crystal	symmetry	case	theory	ΔE_sub [eV]
BaAuZn2Ga	I4mm	Eu on the Ba site (Eu_Ba), 1 in 5	r²SCAN	-0.1